Calculated properties

r2SCAN+U predicts that monoclinic Ra3Y2Cu2PtO10 (C2/m) has an yttrium 4d occupation number per atom of 1.2, an occupied Y 4d band center relative to the valence band maximum of -2.82 eV, a copper 3d occupation number per atom of 9.3, an occupied Cu 3d band center relative to the valence band maximum of -3.90 eV, a platinum 5d occupation number per atom of 7.7 and an occupied Pt 5d band center relative to the valence band maximum of -3.64 eV.

r2SCAN meta-GGA predicts that tetragonal ScCrRh4In2 (P4/mmm) has a scandium 3d occupation number per atom of 1.8, a Sc 3d-band center vs. E_F (occupied states) of -2.64 eV, a chromium 3d occupation number per atom of 4.8, a Cr 3d-band center vs. E_F (occupied states) of -1.85 eV, a rhodium 4d occupation number per atom of 8.4 and a Rh 4d-band center vs. E_F (occupied states) of -2.53 eV.

r2SCAN meta-GGA gives Sr2MnGe2OS6 (P-421m) a manganese 3d occupation number per atom of 5.3, an occupied Mn 3d band center relative to the valence band maximum of -2.04 eV, a germanium 4s occupation number per atom of 1.0, an occupied Ge 4s band center relative to the valence band maximum of -9.74 eV, a germanium 4p occupation number per atom of 1.5 and an occupied Ge 4p band center relative to the valence band maximum of -4.60 eV.

r2SCAN meta-GGA gives monoclinic La3Ni2Ga (P2_1/c) a gallium 4s occupation number per atom of 1.2, a Ga 4s-band center vs. E_F (occupied states) of -6.35 eV, a gallium 4p occupation number per atom of 2.3 and a Ga 4p-band center vs. E_F (occupied states) of -1.72 eV.

r2SCAN+U predicts that monoclinic Li2Cu3(SeO3)2(SeO4)2 (C2/c) has a copper 3d occupation number per atom of 9.2, an occupied Cu 3d band center relative to the valence band maximum of -2.95 eV, a selenium 4p occupation number per atom of 1.8, an occupied Se 4p band center relative to the valence band maximum of -5.02 eV, an oxygen 2p occupation number per atom of 4.9 and an occupied O 2p band center relative to the valence band maximum of -2.60 eV.

r2SCAN meta-GGA predicts that orthorhombic Zr3BSe2 (Fddd) has a zirconium 4d occupation number per atom of 3.0, a Zr 4d-band center vs. E_F (occupied states) of -2.96 eV, a boron 2p occupation number per atom of 2.6, a B 2p-band center vs. E_F (occupied states) of -2.31 eV, a selenium 4p occupation number per atom of 4.6 and a Se 4p-band center vs. E_F (occupied states) of -4.94 eV.

r2SCAN meta-GGA predicts that Ca2Rh3PtSi4 (P-4m2) has a rhodium 4d occupation number per atom of 8.5, a Rh 4d-band center vs. E_F (occupied states) of -3.25 eV, a platinum 5d occupation number per atom of 9.0, a Pt 5d-band center vs. E_F (occupied states) of -4.64 eV, a silicon 3p occupation number per atom of 2.9 and a Si 3p-band center vs. E_F (occupied states) of -3.88 eV.

r2SCAN+U predicts that trigonal HgInNpI6 (P312) has a mercury 5d occupation number per atom of 10, an occupied Hg 5d band center relative to the valence band maximum of -4.17 eV, an indium 5s occupation number per atom of 1.1, an occupied In 5s band center relative to the valence band maximum of -5.80 eV, an indium 5p occupation number per atom of 1.6 and a neptunium 6d occupation number per atom of 1.8.

r2SCAN meta-GGA gives tetragonal ordered NiGa0.5Al1.5 (P-4m2) an aluminum 3p occupation number per atom of 2.1 and an Al 3p-band center vs. E_F (occupied states) of -3.60 eV.

r2SCAN meta-GGA gives tetragonal Zr12AgIn3 (P4/mmm) an indium 5p occupation number per atom of 2.5 and an In 5p-band center vs. E_F (occupied states) of -2.29 eV.

r2SCAN meta-GGA predicts that monoclinic CsKLiH3 (P2_1/m) has a cesium 5p occupation number per atom of 6.0, an occupied Cs 5p band center relative to the valence band maximum of -8.26 eV, a potassium 3p occupation number per atom of 6.0, an occupied K 3p band center relative to the valence band maximum of -12.95 eV, a hydrogen 1s occupation number per atom of 1.6 and an occupied H 1s band center relative to the valence band maximum of -0.87 eV.

r2SCAN meta-GGA gives tetragonal Hf4MoGe3 (I4/mcm) a hafnium 5d occupation number per atom of 3.1, a Hf 5d-band center vs. E_F (occupied states) of -2.28 eV, a molybdenum 4d occupation number per atom of 5.2, a Mo 4d-band center vs. E_F (occupied states) of -2.35 eV, a germanium 4s occupation number per atom of 1.2 and a Ge 4s-band center vs. E_F (occupied states) of -9.44 eV.

r2SCAN meta-GGA gives tetragonal BaAu2GaAl (I-4m2) a gallium 4p occupation number per atom of 2.5, a Ga 4p-band center vs. E_F (occupied states) of -3.17 eV, an aluminum 3p occupation number per atom of 2.3 and an Al 3p-band center vs. E_F (occupied states) of -3.18 eV.

r2SCAN meta-GGA predicts that La2Ni4Ga3Sn (P-4m2) has a tin 5p occupation number per atom of 2.8 and a Sn 5p-band center vs. E_F (occupied states) of -3.17 eV.

r2SCAN meta-GGA gives NaAc(CO3)2 (Pmc21) an oxygen 2p occupation number per atom of 4.7 and an occupied O 2p band center relative to the valence band maximum of -3.01 eV.

r2SCAN meta-GGA predicts that cubic Y3InB (Pm-3m) has an yttrium 4d occupation number per atom of 1.9, an Y 4d-band center vs. E_F (occupied states) of -1.23 eV, an indium 5s occupation number per atom of 1.2, an In 5s-band center vs. E_F (occupied states) of -4.81 eV, an indium 5p occupation number per atom of 2.7 and an In 5p-band center vs. E_F (occupied states) of -0.77 eV.

r2SCAN meta-GGA gives Cr2Ru3Rh4 (P-1) a chromium 3d occupation number per atom of 4.9, a Cr 3d-band center vs. E_F (occupied states) of -2.23 eV, a ruthenium 4d occupation number per atom of 7.2, a Ru 4d-band center vs. E_F (occupied states) of -3.06 eV, a rhodium 4d occupation number per atom of 8.2 and a Rh 4d-band center vs. E_F (occupied states) of -3.33 eV.

r2SCAN meta-GGA gives orthorhombic YTaPt2Sn2 (Pmn2_1) a tin 5s occupation number per atom of 1.4, an occupied Sn 5s band center relative to the valence band maximum of -7.76 eV, a tin 5p occupation number per atom of 3.0 and an occupied Sn 5p band center relative to the valence band maximum of -2.85 eV.

r2SCAN meta-GGA gives tetragonal YHfRu2 (P4/mmm) an yttrium 4d occupation number per atom of 2.1, an Y 4d-band center vs. E_F (occupied states) of -1.95 eV, a hafnium 5d occupation number per atom of 2.8, a Hf 5d-band center vs. E_F (occupied states) of -2.41 eV, a ruthenium 4d occupation number per atom of 7.4 and a Ru 4d-band center vs. E_F (occupied states) of -1.90 eV.

r2SCAN meta-GGA predicts that Sc5Ru4Pb (P4/mmm) has a scandium 3d occupation number per atom of 1.8, a Sc 3d-band center vs. E_F (occupied states) of -1.88 eV, a ruthenium 4d occupation number per atom of 7.5, a Ru 4d-band center vs. E_F (occupied states) of -1.79 eV, a lead 6s occupation number per atom of 1.6 and a Pb 6s-band center vs. E_F (occupied states) of -9.13 eV.

r2SCAN meta-GGA gives orthorhombic Ca2Ni2GaC (Immm) a carbon 2p occupation number per atom of 3.7 and a C 2p-band center vs. E_F (occupied states) of -3.32 eV.

r2SCAN+rVV10 predicts that orthorhombic RbK2Sn2Cl7 (Imm2) has a tin 5p occupation number per atom of 1.5, a chlorine 3p occupation number per atom of 5.6 and an occupied Cl 3p band center relative to the valence band maximum of -2.80 eV.

r2SCAN+rVV10 predicts that monoclinic Rb2Hg2PdBr8 (C2/m) has a rubidium 4p occupation number per atom of 6.0, an occupied Rb 4p band center relative to the valence band maximum of -9.66 eV, a mercury 5d occupation number per atom of 9.9, an occupied Hg 5d band center relative to the valence band maximum of -6.30 eV, a palladium 4d occupation number per atom of 8.9 and an occupied Pd 4d band center relative to the valence band maximum of -1.43 eV.

r2SCAN+rVV10 predicts that trigonal CsPbYI6 (P312) has an iodine 5p occupation number per atom of 5.4 and an occupied I 5p band center relative to the valence band maximum of -1.27 eV.